Formula  Space group  Case  Functional  Remark  Formation energy [eV per atom]
VPb3  Pm-3n  -  SevenNet-0 (machine-learned potential)  -  0.45
ReMoTe₄  -  atomically thin sheet  DFT (PBE)  doubtful: it includes the strain energy of another functional's geometry  -0.07
SnPtS4  P2/m  -  PBE+D3(BJ)  -  -0.52
cubic SnHfSr₂O₆  Fm-3m  -  r2SCAN meta-GGA  -  -3.05
K6O2BrI  P4/mmm  -  DFT (PBE)  -  -1.33
Pt4Au3Ag2Sn3  P-3m1  -  MACE-MPA-0 (machine-learned potential)  -  -0.17
orthorhombic Co₃Mn₃Ge₂  Amm2  -  PET-OMat-S (machine-learned potential)  -  -0.08
rhombohedral Hg₄S₂SeTe  R3m  -  DFT (PBEsol)  -  -0.24